Simulation summary

crystal & symmetry & functional & ΔE_f [eV atom⁻¹] \\
\hline
Lu₃O₁₂Y₅ & P1, no. 1 & r²SCAN & -3.87 \\
Ru₇Si₆Zr₄ & Im3̄m, no. 229 & r²SCAN & -0.83 \\
perovskite HgO₃Ti & R3̄c, no. 167 & r²SCAN & -2.08 \\
Ba₂Cl₇Sc & P2₁, no. 4 & r²SCAN+rVV10 & -2.81 \\
Fr2TeBr4Cl2 & I4/mmm & r²SCAN+rVV10 & -1.34 \\
Ru₅Sc₄W & P4/mmm, no. 123 & r²SCAN & -0.48 \\
Ra2SrPuO6 & P21/c & r²SCAN & -3.01 \\
Rb2CuHgBr6 & P21/c & r²SCAN+U+rVV10 & -1.10 \\
YScGeO5 & C2/c & r²SCAN & -3.10 \\
Cu₃Hf₂ & I4/mmm, no. 139 & r²SCAN & -0.12 \\
YCrNpO6 & P-31c & r²SCAN+U & -3.07 \\
Au₂LaRh & I4/mmm, no. 139 & r²SCAN & -0.62 \\
La3CoTe & P63/m & r²SCAN+rVV10 & -0.72 \\
IrMnNbRu & F4̄3m, no. 216 & r²SCAN & -0.47 \\
Ba3Ag4Au2 & C2/m & r²SCAN & -0.48 \\
AtLa₂NO & C2/m, no. 12 & r²SCAN+rVV10 & -2.44 \\
Sr2ZnH6 & P-3m1 & r²SCAN & -0.44 \\
Tl2SrPuS4 & P2/m & r²SCAN+rVV10 & -1.46 \\
SbSn₂Y₄ & I4̄2d, no. 122 & r²SCAN & -0.99 \\
C₁₈H₁₈Cl₂O & P1̄, no. 2 & r²SCAN+rVV10 & -0.08 \\
CKO & I4/mmm, no. 139 & r²SCAN & -0.93 \\
Pd₇Si₄Zr₃ & C2/m, no. 12 & r²SCAN & -0.86 \\
orthorhombic perovskite DyNiO₃ & - & r²SCAN+U & -2.54 \\
Cu₂InLa₂ & Cmmm, no. 65 & r²SCAN & -0.38 \\